First-principles data

Compound & Space group & Case & Functional & Remark & Result & measured \\
\hline
As$_2$S$_3$ (arsenic(III) sulfide) & No. 2 & +1.5% uniaxial strain along [010], other dimensions held & GLLB-SC & - & calculated smallest direct gap 3.461 eV & unstrained As2S3 (phase not stated): smallest direct gap = 2.8 eV (single crystal, absorption) \\
Mg$_2$GeO$_4$ (magnesium orthogermanate) & No. 122 & +3% biaxial strain in the (001) plane, other dimensions held & TASK & - & calculated smallest direct gap 5.402 eV & Mg2GeO4 (spinel, Fd-3m): optical gap = 5.1 eV (film, spectroscopic ellipsometry) \\
Tl$_2$PbF$_2$I$_4$ & No. 139 & - & r2SCANh & - & calculated smallest direct gap 1.169 eV & - \\
In$_4$BP$_5$ & No. 160 & on the lattice of Ga4BP5 & HSE12 & doubtful & calculated smallest direct gap 0.770 eV & - \\
Ga$_6$S$_2$OSe$_6$ & No. 44 & on the lattice of Al6S2OSe6 & HSE & - & calculated smallest direct gap 2.762 eV & - \\
SrTlAlSe$_4$ & No. 125 & - & GGA-PBEsol & - & calculated smallest direct gap 0.585 eV & - \\
La$_3$TaS$_7$ & No. 63 & +3% biaxial strain in the (001) plane, other dimensions held & HSE & - & calculated smallest direct gap 2.061 eV; strain-induced change in total energy 18.64 meV atom⁻¹; mean biaxial stress (tension positive) 3.961 GPa & - \\
SnZrO$_3$ & No. 38 & - & HSE & - & calculated smallest direct gap 3.430 eV; hole effective mass (harmonic mean over directions) 0.548 m_e & - \\